First-principles data

Task: estimate the PBEsol at r2SCAN's lattice result for Nᵢ in boron nitride (BN) in F4̄3m (D2d configuration, defect charge +1).
Answer: N–N bond length at the defect 1.246 Å

Task: estimate the r2SCAN+rVV10 result for an N atom (in a molecule with no bond to the surface; bonded to N and C) of intact adsorbed benzotriazole on β-Si3N4(0001) with 6.0 NH2 and 6.0 NH per nm² (coverage 0.67 per nm²).
Answer: interatomic distance between bonded N atoms 1.30 Å, length of the N–C bond 1.37 Å and Δz above the uppermost heavy atom of the adsorbate-free surface 3.2 Å

Q: What does PBEsol at r2SCAN's lattice give for the N_O-N_O complex in rutile germanium dioxide in P4₂/mnm (defect charge +2, C1 point symmetry)?
A: The N–N bond length at the defect is 1.232 Å.